α-cristobalite SiO2(101) with single silanols (one OH per surface Si) at 4.9 per nm², reaction O-Zr(C5H5)(NMe2)2* + O3 → O-Zr(NMe2)2(C5H5O3)* (oxidant's insertion; following O-H* + ZrCp(NMe2)3 → O-Zr(C5H5)(NMe2)2* + HNMe2; the grafted Zr is bonded to one O of the surface), 1.63 nm² cell by HSE06-D3(BJ)//r²SCAN+rVV10 (remark: not checked against measurements; an electron probably moves on adsorption; one determinant describes ozone poorly; the surface has already gained unpaired spins) → activation barrier from the adsorbed state 0.95 eV
otherwise clean Si(001)-2×1 under −3.0% in-plane strain, reaction SiH3* → SiH2* + H* (decomposition of an adsorbed fragment; the group's H moves to a surface Si atom that is three or more bonds from its site, and its Si atom bonds to a surface Si atom that is two bonds from its site) at the two atoms of one dimer (Si-SiH3 and Si-H), 2.22 nm² cell by RPBE//r²SCAN+rVV10 (remark: r2SCAN+rVV10 missed its lab check on barriers; a state with two lone dangling bonds may have a lower, spin-polarized form) → forward reaction barrier, E_a,fwd 1.33 eV, reverse barrier 1.53 eV